Simulation summary

When Sn on P's site in zinc-blende InP in F-43m (charge -1, no free-carrier scattering, 1e20 defects/cm³) is calculated with HSE06 (partly with r²SCAN force constants) + T-matrix and Boltzmann transport (remark: the same calculation in r2SCAN missed its lab check on dopants that give free carriers; the defect's scattering is probably a little low), the lattice thermal conductivity (T = 300 K, boundary mean free path Λb = 20 nm) is 3.85 W/(m·K), the lattice thermal conductivity (T = 300 K, boundary mean free path Λb = 100 nm) is 8.59 W/(m·K) and the lattice thermal conductivity (T = 300 K, boundary mean free path Λb = 1000 nm) is 17.2 W/(m·K). When Rh randomly substituted for Al in RhAl in Pm-3m (2.8 defects per 100 lattice sites, i.e. 6% of the Al sublattice) is calculated with r²SCAN on PBEsol geometries, the estimated relative weight of Rh states in the Fermi-level PDOS is 99 % and the estimated relative weight of Al states in the Fermi-level PDOS is 1 %. When P21/c ZrO₂ with N substituting on 6.25% of anion sites, charge-balanced by O vacancies at 3.12% site concentration (no applied stress or strain, modeled with a Zr₃₂O₅₈N₄ cell) is calculated with HSE06 on r²SCAN+rVV10 geometries (remark: not checked against measurements; the polar phase is strongly distorted; a more distorted form of the stress-free polar phase is lower), the HOMO energy relative to the polar Pca2_1 phase, anion-aligned is -0.02 eV and the ΔE_CBM vs polar Pca21 phase (anion alignment) is -0.10 eV. We ran r²SCAN+rVV10 on a full inhibitor layer of hexanethiol (bound by HexSH → C6H13S* + H*, opening a bond of the surface) on a-Si₃N₄ with an areal density of 4.3 per nm² for NH₂ and 4.3 per nm² for NH (supercell area 1.16 nm², surface density 2.6 molecules per nm²) (remark: this method missed its lab check on layers' densities and losses; one patch of a glass that a learned potential made; sensitive to the site; the slab has a lower form; this layer may not form) and found that its average reaction energy per molecule is -1.15 eV and its reaction energy of putting back the most weakly held molecule is -0.67 eV. We ran LAK on r²SCAN geometries on an O atom (neighbours Ga at 1.85 Å (which has 4 O), Zn at 1.96 Å (3 O), Zn at 1.99 Å (5 O); 2.73 Å from the defect) at an O vacancy (charge +1; the missing O was bonded to 1 In, 1 Ga and 1 Zn; nearest metals In at 1.8 Å, Ga at 2.2 Å, Zn at 2.2 Å, Zn at 2.8 Å and Ga at 3.0 Å) in amorphous InGaZnO₄ generated with a cooling rate of 3 K/ps (remark: not checked against measurements; a learned potential made the glass; it may ionize in a larger cell; this form is never the stable one in HSE06) and found that its A_iso(¹⁷O) is -84.0 MHz, its smallest-magnitude ¹⁷O A-tensor principal component is -76.0 MHz, its ¹⁷O hyperfine principal value (intermediate in magnitude) is -77.0 MHz and its largest-magnitude principal value of the ¹⁷O hyperfine tensor is -100 MHz. When an O interstitial in W in Im-3m (lowest-energy site, O coordinated by 4 W) is calculated with r2SCAN meta-GGA, the lowest of the three local vibrational mode energies of O (host atoms fixed) is 53 meV, the second-lowest of the three local vibrational mode energies of O (host atoms fixed) is 84 meV and the highest vibrational mode energy ħω of O (host atoms fixed) is 97 meV. When a Be atom occupying an In lattice site in bixbyite In₂O₃ in Ia-3 (at the In site with 6 O neighbors (average distance 2.19 Å), spin moment 2 μB in the +1 charge state and 1 μB in the 0 charge state) is calculated with HISS (remark: the same atoms are lower as another defect; such values missed their lab check), the reorganisation energy λ for q = +1, starting at the q = 0 equilibrium geometry is 1.22 eV, the Huang-Rhys parameter for charge state +1, from the relaxed geometry of charge state 0 is 39, the effective phonon energy ħΩ in charge state +1, along the +1/0 configuration coordinate is 27 meV, the reorganisation energy λ for q = 0, starting at the q = +1 equilibrium geometry is 1.30 eV, the Huang-Rhys parameter for charge state 0, from the relaxed geometry of charge state +1 is 38 and the effective phonon energy ħΩ in charge state 0, along the +1/0 configuration coordinate is 31 meV. When IrAl(110)/WC-type TaN(0001) CSL heterointerface (Ta-terminated TaN) with interstitial O (A = 1.14 nm² per solute, coincidence lattice of 9:16 surface meshes, azimuthal rotation 5.9°, TaN strained by -0.4% and -4.2%) is calculated with GGA-PBEsol (remark: the same calculation in r2SCAN missed its lab check; an idealized interface, with no sites tried inside the TaN; the conductor would break within itself first), the Rice-Wang change in work of separation per solute atom, solute on the TaN fracture surface (negative if embrittling) is -2.97 eV. When the reaction Ru(EtCp)* → Ru(cyclo[C(CHCH3)CHCHCHCH])* + H* on Ru(10-11) is calculated with RPBE//rev-vdW-DF2, the ETS − EIS, with the adsorbed reactant as initial state is 0.82 eV. When a full inhibitor layer of phenol (bound by phenol + OH* → C6H5O* + H2O) on a-Al₂O₃ (7.2 OH/nm²) (supercell area 1.11 nm², surface density 3.6 molecules per nm²) is calculated with r²SCAN+rVV10 (remark: this method missed its lab check on layers' densities and losses; one patch of a glass that a learned potential made; the slab has a lower form), the average reaction energy per molecule is -0.40 eV and the reaction energy of putting back the most weakly held molecule is -0.29 eV. When the gas-phase reaction C6H5NH2 + cyclo[NHSiH2NHSiH2] → C6H5NHSiH2NHSiH2NH2 (second reactant: a molecular model of a silazane ring of two Si; surface modeled: silicon nitride) is calculated with PBE0-D3(BJ)//ωB97X-D3(BJ) (remark: not checked against measurements; a structure keeps a stray imaginary mode), the reaction enthalpy ΔHr (298 K) is -101.9 kJ/mol. We ran rev-vdW-DF2//r²SCAN+rVV10 on the reaction SiH2Cl* → SiHCl* + H* (decomposition of an adsorbed fragment; the group's H moves to a surface Si atom that is three or more bonds from its site, and its Si atom bonds to a surface Si atom that is two bonds from its site) at the two atoms of one dimer (Si-SiH2Cl and Si-Cl) on otherwise bare Si(001)-2×1 with one P atom in the nearest like top site that isn't bonded to the site (2.36 nm² surface cell) (remark: not checked against measurements; a bare dimer is flat rather than buckled in some state) and found that its reaction energy ΔE is -0.38 eV and its energy of reaction to the product, lowest-energy site found is -0.83 eV. We ran PBE0-D3(BJ)//ωB97X-D3(BJ) on the appearance of Fe⁺ from gas-phase FeS under electron impact (co-products: S + 2 e⁻) (remark: not checked against measurements; a ground state's spin is unsure) and found that its 0 K thermochemical threshold energy is 11.04 eV. We ran scalar-relativistic r²SCAN on a pair of neutral Co and Se atoms in vacuum (lowest-energy electronic state found) and found that its ΔE from the lowest to the next-lowest electronic configuration found at R = 1.6 Å is 0.65 eV, its ΔE from the lowest to the next-lowest electronic configuration found at R = 1.8 Å is 0.70 eV and its ΔE from the lowest to the next-lowest electronic configuration found at R = 2 Å is 0.57 eV. We ran harmonic transition-state theory on RPBE//rev-vdW-DF2 on the reaction Cu(hfac)* + O* → Cu* + CF3C(O)2CHC(CF3)O* on Cu(111) (hfac: hexafluoroacetylacetonate) (remark: the saddle is only one stage's, and another may be higher; DFT didn't follow the whole path) and found that its log10 of the site-normalized forward rate constant in s⁻¹ at unit coverages, 200 °C is -3.7, its log10 of the site-normalized forward rate constant in s⁻¹ at unit coverages, 300 °C is -1.1, its log10 of the site-normalized forward rate constant in s⁻¹ at unit coverages, 400 °C is 0.8 and its log10(k_rev/s⁻¹) at 300 °C, per site at unit coverages is 12.1. When CH₃CH₂CH₂CH₃* → CH₃CH₂CH₂CH₂* + H* on Mo(110) is calculated with RPBE//rev-vdW-DF2, the Ea,app (from the gas-phase reactant) is 1.25 eV. We ran ωB97X-D3(BJ) on the pre-reactive complex in the gas-phase reaction of SiCl₃(CH₂CH₂CH₃) with HOSiH₂OSiH₂OH to give SiCl₂(CH₂CH₂CH₃)(OSiH₂OSiH₂OH) and HCl (singlet; second reactant: a molecular model of a pair of neighbouring silanols; surface modeled: silica) and found that its entropy relative to the separated reactants at 298 K and 1 bar is -175.1 J/(mol K) and its Hirshfeld charge of the first reactant fragment is 0.07 e. We ran r2SCAN meta-GGA on LiNbO3 in R3c (LiNbO3-type structure, in biaxial tension in (0001), equal strains in the plane, free along its normal) (remark: past the first instability in r2SCAN) and found that its mean in-plane Cauchy stress at a biaxial strain of 6% is 9.93 GPa, its mean in-plane Cauchy stress at a biaxial strain of 8% is 11.4 GPa, its mean in-plane Cauchy stress at a biaxial strain of 8.5% is 11.7 GPa, its mean in-plane Cauchy stress at a biaxial strain of 9% is 11.7 GPa, its mean in-plane Cauchy stress at a biaxial strain of 10% is 11.9 GPa and its mean in-plane Cauchy stress at a biaxial strain of 12% is 11.6 GPa. We ran DFT-LDA on wurtzite Al₀.₆₇Sc₀.₃₃N with 4.17% Zn and 4.17% Hf on the cation sublattice (relaxed lattice parameters and positions (zero stress), one Al₂₈Sc₁₆Hf₂Zn₂N₄₈ SQS, no configurational averaging) (remark: not checked against measurements) and found that its lattice parameter a is 3.277 Å and its unit-cell edge c is 4.909 Å. We ran transition-state theory on r²SCAN+rVV10 on the reaction SiMe3(NMe2) → C5H14NSi* + H* (by C-H scission; SiMe3(NMe2) = (dimethylamino)trimethylsilane) on bare C54-TiSi2(001) (1.57 nm² cell, gas at 10 Pa) (remark: this method missed its lab check on sticking probabilities; the slab has a lower form) and found that its log10 of the probability of reaction per gas-surface collision at 250 °C is -3.9. When the gas-phase dissociative electron attachment e⁻ + MoOCl(OiPr) → MoCl(OiPr) + O⁻ is calculated with B2GP-PLYP-D3(BJ)//ωB97X-D3(BJ) (remark: not checked against measurements), the 0 K thermochemical threshold energy is 5.59 eV. We ran HSE06 hybrid DFT on a C atom occupying an O lattice site in baddeleyite (ZrO₂) (charge -1, spin 1/2, on the O site with 4 Zr at a mean 2.21 Å, about C1 symmetry, nucleus: Zr with 6 O at 2.10 to 2.25 Å and 1 C at 2.24 Å, 2.24 Å from the atom with the most spin) (remark: this charge is never the stable one; the isotropic part lacks core polarization) and found that its b(⁹¹Zr) (axial hf coupling, A∥ = a + 2b) is 0.55 MHz. We ran HSE06 hybrid DFT on an H atom in an interstitial position near the boundary between orthorhombic Hf₀.₅Zr₀.₅O₂(100) and amorphous Al₂O₃ (2.5 Å into the amorphous Al2O3 from interface 2, bonded to 1 O at charge +1, bonded to 2 Al at charge -1, Fermi level at the VBM of orthorhombic Hf0.5Zr0.5O2, against H2 molecules) (remark: one site in one model; not checked against measurements) and found that its E_f (q = +1) is -3.36 eV, its E_f (q = 0) is 2.71 eV and its E_f (q = -1) is 4.53 eV. We ran DD-r²SCAN on a C vacancy defect next to a C vacancy defect in 4H-SiC (most stable geometry for each charge state) (remark: its two charges lie on unlike sites or axes; not checked against measurements) and found that its (+1/0) CTL above the VBM is 1.91 eV, its dε(+1/0)/dP, referenced to the VBM is 5 meV/GPa and its pressure coefficient of the energy separation from the (+1/0) level up to the CBM is -2 meV/GPa. We ran r²SCAN+rVV10 on the reaction Si-C + NH3 → Si-NH2 + H-C of one molecule with one Si-C bond in SiBCN (amorphous, 8 at% H, model formula Si₂₈B₂₄N₅₄C₈H₁₀) (at one 1.77 Å bond picked for a low transition state and for a low product, with the attacked Si bonded to 2 N and 1 C, and the leaving C to 1 B and 2 Si at angles of 110° and 117° to the bond) (remark: the glass is a bond-switching model; this glass's gap and easiest reactions may be those of defects; the attacked bond doesn't fully break) and found that its ZPE of the transition state minus that of the free gas and the empty glass is -0.02 eV. We ran rev-vdW-DF2 on chain-C6(ad) → 2 CCC(ad) on iridium (111) (chain-C6: a chain of bare carbon atoms) and found that its C–C separation in the transition state of the bond undergoing scission is 2.20 Å, its ν_imag of the transition state (magnitude, slab frozen) is 353 cm^-1, its net Bader charge of the adsorbate at the transition state is -1.34 e and its ZPVE correction to the forward barrier height is -0.12 eV. When the reaction Hf(OiPr)* + 3 Cl* → Hf vacancy + HfCl3(OiPr)(g) at a top Hf atom (originally bonded to 4 O and 3 Cl) on Cl-terminated m-HfO₂(-111) (9.2 Cl nm⁻²) (1.31 nm² surface cell) is calculated with r²SCAN+rVV10 (remark: not checked against measurements; a state may be metastable; includes the strain of a crowded layer; may include a rearrangement of the surface), the desorption energy of the volatile etch product is 1.90 eV. When a (110)-oriented rock-salt SrO/BaO superlattice (2 and 1 cation planes in turn, stress-free, space group Immm) is calculated with r²SCAN+rVV10 (remark: not checked against measurements), the ECN of Ba is 6, the maximum Ba displacement from the ideal position is 0.00 Å and the maximum O displacement from the ideal position is 0.13 Å. We ran TASK on Ta2N in P-3m1 (remark: not checked against measurements) and found that its specific Sharvin conductance, (0001) plane is 0.927 ×10¹⁵ S/m², its specific Sharvin conductance, (10-10) plane is 0.709 ×10¹⁵ S/m², its specific Sharvin conductance, (11-20) plane is 0.711 ×10¹⁵ S/m², its specific Sharvin conductance, (10-11) plane is 0.764 ×10¹⁵ S/m² and its ⟨G/A⟩ in the ballistic limit, averaged over all plane normals is 0.780 ×10¹⁵ S/m². We ran rev-vdW-DF2 on surface decomposition of SiH₂Cl* to SiHCl* + H* on the Si termination of tetragonal-phase MoSi₂(112) (remark: this method missed its lab check; no saddle, as the path falls straight to the products) and found that its maximum energy along the proposed reaction path, relative to the adsorbed reactant is 0.40 eV. When Ti in place of one Si atom in the top plane of the Si/Ti-terminated Ti5Si3(0001) surface is calculated with BEEF-vdW on rescaled rev-vdW-DF2 geometries (remark: the same calculation in rev-vdW-DF2 missed its lab check on pure metals), the Ti_Si defect formation energy with chemical potentials from solid Ti and solid Si is 2.56 eV and the energy of segregation from the corresponding site 5.1 Å deep to this site (negative if favorable) is -0.47 eV. We ran GGA-PBEsol on Zr-doped rocksalt GaN with Zr on 12.5% of cation sites and charge-compensating cation vacancies on 4.17% (relaxed lattice parameters and positions (zero stress), one Ga₄₀Zr₆N₄₈ SQS, no configurational averaging) (remark: the same calculation in r2SCAN+rVV10 missed its lab check) and found that its ΔE relative to wurtzite is 549.8 meV per formula unit.